First-principles data

HSEsol run on SbVO4 (I-4m2) (remark: not the ground state) finished: magnetic moment = 0.3 μB per atom
BLYP run on tetragonal diiron boride (I4/mcm) finished: magnetic moment = 1.1 μB per atom [experimental value: saturation moment per atom = 1.27 μB (CuAl2 type)]
DFT-LDA run on hcp Ni (P63/mmc), (0001) surface, 4.0 Å film finished: magnetic moment = 0.7 μB per atom
GGA-PBE run on PtNi5 (Pmmm), (110) slab, 8.4 Å thick layer finished: magnetic moment = 0.6 μB per atom
GGA-PBEsol run on MnVO4 (Cmmm), (100) slab, 12.6 Å thick layer finished: magnetic moment = 0.6 μB per atom
GGA-PBEsol run on CoCu (P-6m2), (11-20) slab, 7.4 Å thick layer finished: magnetic moment = 0.8 μB per atom
AM05 run on Mn3CuN (R-3m) (remark: not the ground state) finished: magnetic moment = 1.0 μB per atom
GGA-PBEsol run on Pr2InGe2 (P4/mbm) finished: magnetic moment = 0.9 μB per atom
revPBE run on LiFeAs (P4/nmm), (100) surface, 3.8 Å film finished: magnetic moment = 0.8 μB per atom
rVV10 run on CaCo2As2, (101) film, around 11 Å in thickness, indices relative to the ordered structure's axes, outermost As exchanged for P finished: magnetic moment = 0.1 μB per atom
GGA-PBE run on Mn3Ge (P63/mmc) finished: magnetic moment = 1.2 μB per atom [experimental value: Mn3Ge (D0_22, I4/mmm): saturation moment per atom = 0.23 μB (298 K, composition Mn3.4Ge)]
rSCAN run on LiCo3Fe3Si2Ge2 (R3m) finished: magnetic moment = 0.7 μB per atom
PBE+U run on Sr2SbVO6 (Fm-3m) finished: magnetic moment = 0.2 μB per atom
GGA-PBE run on CsRbMnHgF6 (F-43m) finished: magnetic moment = 0.3 μB per atom
GGA-PBE run on KGdOSe (R3m) finished: magnetic moment = 1.8 μB per atom
GGA-PBE run on CoPd (R-3m), (11-20) slab, 5.4 Å thick layer finished: magnetic moment = 1.1 μB per atom
GGA-PBEsol run on B2 cobalt monosilicide, (110) slab, 11.7 Å thick layer finished: magnetic moment = 0.2 μB per atom
r²SCAN run on D03-ordered triiron aluminide finished: magnetic moment = 1.7 μB per atom [experimental value: saturation moment per atom = 1.3 μB]
GGA-PBEsol run on CoFe (P-6m2), (11-20) slab, 3.6 Å thick layer (remark: doubtful) finished: magnetic moment = 2.3 μB per atom
GGA-PBEsol run on RuCoAl (Cmcm) finished: magnetic moment = 0.6 μB per atom
GGA-PBE run on Cr3MoFeCoB4 (Pm) finished: magnetic moment = 0.2 μB per atom
DFT-LDA run on WRuO4, (100) film, ~10 Å thick ({110} of the parent tetragonal lattice), outermost O replaced by S finished: magnetic moment = 0.1 μB per atom
vdW-DF-cx run on FeCoNi2B2 (Fmm2) finished: magnetic moment = 0.5 μB per atom
GGA-PBEsol run on NiPt (R-3m), (11-20) slab, 9.3 Å thick layer finished: magnetic moment = 0.6 μB per atom
r²SCAN+rVV10 run on chromium dibromide (C2/m) (remark: not the ground state) finished: magnetic moment = 1.3 μB per atom
GGA-PBEsol run on FeNiB2 (Amm2), (010) slab, 8.6 Å thick layer finished: magnetic moment = 0.3 μB per atom
DFT-LDA run on PdPt2Co3O6 (C2/m), (010) slab, 12.7 Å thick layer finished: magnetic moment = 0.1 μB per atom
GGA-PBEsol run on rutile MoO2 (P42/mnm) finished: magnetic moment = 0.7 μB per atom
GGA-PBE run on chromium tantalate (Cmmm), (010) slab, 9.8 Å thick layer finished: magnetic moment = 0.5 μB per atom
GGA-PBE run on Fe2CoPd (P4/mmm), (110) slab, 3.9 Å thick layer finished: magnetic moment = 2.0 μB per atom
DFT-LDA run on RhCo2NiAl4 (P4/mmm) finished: magnetic moment = 0.1 μB per atom
GGA-PBEsol run on cobalt, (111) film, ≈8 Å thick, Co → Ru substitution at the outermost Co sites finished: magnetic moment = 0.5 μB per atom